Within HSE06, PtSe6Ti2 in C2/m is found to have a calculated Eg of 0.24 eV.

PdRh4Ru in P4/mmm was studied in r2SCAN, where its μ0M equals 0.11 T and its spin polarization at EF equals 0.0 %.

AlRhSc2 in P4/mmm was studied in r2SCAN, where its stiffness matrix element C11 equals 132 GPa, its stiffness matrix element C12 equals 107 GPa, its stiffness matrix element C13 equals 85.2 GPa, its stiffness matrix element C33 equals 128 GPa, its stiffness matrix element C44 equals 65.7 GPa and its stiffness matrix element C66 equals 74.2 GPa.

CaGa2Sn2Sr in P6_3/mmc was studied in r2SCAN, where its Vzz at the Sr nucleus equals 1.47 ×10²¹ V/m², its EFG asymmetry (Sr) equals 0.00, its Sr NQCC (absolute value) equals 10.8 MHz, its frequency of the uppermost Sr NQR line equals 1.81 MHz, its Vzz at the Ca nucleus equals 0.72 ×10²¹ V/m² and its EFG asymmetry (Ca) equals 0.00.

As3Ge2SeY6 in C2/m was studied in r2SCAN, where its EF-referenced center of mass of the occupied As 4s partial DOS equals -10.36 eV, its per-atom electron population of the occupied As(4p) states equals 4.0, its EF-referenced center of mass of the occupied As 4p partial DOS equals -2.26 eV, its per-atom electron population of the occupied Se(4p) states equals 4.7 and its EF-referenced center of mass of the occupied Se 4p partial DOS equals -3.92 eV.

C13H10ClFO3S2 in P-1 was studied in r²SCAN+rVV10, where its me* at 15° from [1−10] equals 3.0 m_e, its electron mass 18° off the c-axis equals 5.0 m_e and its me* at 23° from [110] equals 9.5 m_e.

LaCo2BP in I4mm was studied in r2SCAN, where its ⟨q_Bader⟩(La) equals 1.51 e, its ⟨q_Bader⟩(Co) equals -0.05 e, its ⟨q_Bader⟩(B) equals -0.53 e and its ⟨q_Bader⟩(P) equals -0.89 e.

VW2 in I4/mmm was studied in r2SCAN, where its imaginary part of the interband dielectric function at 0.5 eV equals 42, its imaginary part of the interband dielectric function at 0.75 eV equals 36, its imaginary part of the interband dielectric function at 1 eV equals 32, its imaginary part of the interband dielectric function at 1.25 eV equals 34, its imaginary part of the interband dielectric function at 1.5 eV equals 29 and its imaginary part of the interband dielectric function at 2 eV equals 24.

GaMn2Pd4Sn in R-3m was studied in r2SCAN, where its resistivity–mean free path product along the worst axis equals 14.1 ×10⁻¹⁶ Ω m² and its current spin polarization equals 42 %.

C19H15NO3S in P-1 was studied in r²SCAN+rVV10, where its valence-band separation Ev1 − Ev2 equals 0.07 eV.

Within r2SCAN, MnTi3S6 in R-3 is found to have a Vzz at the Mn nucleus of -2.29 ×10²¹ V/m², an EFG asymmetry (Mn) of 0.00, a Mn NQCC (absolute value) of 18.3 MHz, a frequency of the uppermost Mn NQR line of 5.49 MHz, a Vzz at the S nucleus of 2.35 ×10²¹ V/m² and an EFG asymmetry (S) of 0.30.

Within HSE06, F6Tl2W in P2_1/c is found to have a calculated Eg of 2.24 eV.